{"compound": "tetragonal intermetallic MgTiZn2", "space_group": "P4/mmm", "system": "(001) face, terminated by MgTi over 2 Zn and, on the other side, terminated by 2 Zn over MgTi", "method": "DFT (r2SCAN)", "surface energy averaged over both terminations [J/m^2]": 1.51, "mean surface stress (fxx + fyy)/2 (tension positive) [N/m]": 1.6}
{"compound": "SrCoGe2O6", "space_group": "C2/c", "system": "(110) surface, ending in O over CoO", "method": "r²SCAN+U", "local magnetic moment of the topmost Co atoms [Bohr magnetons]": 2.50}
{"compound": "alpha-quartz GeO2", "space_group": "P3121", "system": "Si on Ge's site next to a vacancy of Ge", "method": "hybrid DFT (HSE06)", "remark": "Si_Ge–v_Ge(0) has rearranged away from the named sites; the host may rearrange around Si_Ge–v_Ge(0); the host may rearrange around Si_Ge–v_Ge(-2); Si_Ge–v_Ge can rearrange into a lower defect", "(0/2-) transition level above the valence band [eV]": 3.77, "(0/2-) transition level below the conduction band [eV]": 1.70}
{"compound": "tetragonal nickel aluminum selenide (Ni5AlSe2)", "space_group": "I4/mmm", "method": "r²SCAN+rVV10", "average volume per atom [Å^3/atom]": 14.4}
{"compound": "hexagonal intermetallic LaNi2Rh3", "space_group": "P6/mmm", "system": "(10-11) face, terminated by Ni over Rh", "method": "DFT (r2SCAN)", "electron work function [eV]": 4.27}
{"compound": "cubic strontium tin oxide (Sr6SnO8)", "space_group": "Fm-3m", "system": "manganese replacing tin (Mn_Sn)", "method": "r²SCAN with HSE06 band edges", "remark": "further charges may be stable", "luminescence band width at room temperature for capture of an electron by the defect with charge +1 [eV]": 0.55}
{"compound": "monoclinic HfO2", "space_group": "P21/c", "system": "defect pair of indium replacing hafnium and scandium replacing hafnium (In_Hf–Sc_Hf)", "method": "hybrid DFT (HSE06)", "remark": "the host may rearrange around In_Hf–Sc_Hf(+1); the host may rearrange around In_Hf(+1)", "binding energy (energy cost of separating the pair) for In_Hf^{1+} + Sc_Hf^{0} → (In_Hf–Sc_Hf)^{1+} [eV]": 0.22}
{"compound": "tetragonal calcium palladium phosphide (CaPd2P2)", "space_group": "I4/mmm", "system": "(001) face, terminated by a half-occupied layer of P over 2 Pd", "method": "DFT (r2SCAN)", "electron work function [eV]": 4.69}
{"compound": "rhombohedral manganese sulfide (Mn2S3)", "space_group": "R-3", "system": "(0001) face, terminated by a half-occupied layer of Mn over 3 S", "method": "DFT (r2SCAN)", "tensile surface stress τ averaged over in-plane directions [N/m]": -0.1}
{"compound": "Ag2GaAlTe4", "space_group": "I-4", "system": "Ga vacancy, in the growth that favours it most", "method": "r²SCAN+rVV10 with HSE06 band edges", "remark": "further charges may be stable", "defect formation energy at the valence band maximum (q = +3) [eV]": 2.51, "defect formation energy at the valence band maximum (q = +2) [eV]": 2.32, "defect formation energy at the valence band maximum (q = +1) [eV]": 2.29, "defect formation energy at the valence band maximum (q = 0) [eV]": 1.79, "defect formation energy at the valence band maximum (q = -2) [eV]": 2.75, "defect formation energy at the valence band maximum (q = -3) [eV]": 3.88}
{"compound": "trigonal nickel telluride (Ni2Te)", "space_group": "P-3m1", "method": "r²SCAN+rVV10", "average volume per atom [Å^3/atom]": 17.0}
{"compound": "cubic magnesium indium sulfide (MgIn2S4)", "space_group": "Fd-3m", "system": "indium vacancy (V_In)", "method": "r²SCAN with HSE06 band edges", "remark": "further charges may be stable", "unpaired electron number in the q = +3 state": 0.00, "unpaired electron number in the q = +2 state": 1, "unpaired electron number in the q = +1 state": 0.00, "unpaired electron number in the q = -1 state": 0.00, "unpaired electron number in the q = -3 state": 0.00}